Computed values

compound & symmetry & theory & remark & result \\
\hline
trigonal InZn8Mg3 & P3m1, no. 156 & DFT (r2SCAN) & - & electrons per atom (filled shells, Zn 3d) 10; band centre from the Fermi level (filled shells, Zn 3d) -7.99 eV; electrons per atom (filled shells, In 5s) 1.7; band centre from the Fermi level (filled shells, In 5s) -5.98 eV; electrons per atom (filled shells, In 5p) 3.4; band centre from the Fermi level (filled shells, In 5p) -3.86 eV \\
Ti4Zn3Sn & Pmma & DFT (r2SCAN) & - & formation energy -0.28 eV per atom \\
orthorhombic Ga3Y2 & Fdd2, no. 43 & DFT (r2SCAN) & metallic, and in good metals electrons carry most of the heat & bulk over shear modulus 1.67; longitudinal sound speed 4.83 km/s; transverse sound speed 2.79 km/s; mean sound speed 3.10 km/s; Debye temperature 332 K; minimum lattice thermal conductivity 0.75 W/(m K) \\
K3Bi3UTe8 & R-3m & r2SCAN+rVV10 & - & volume 38.4 Å³ per atom \\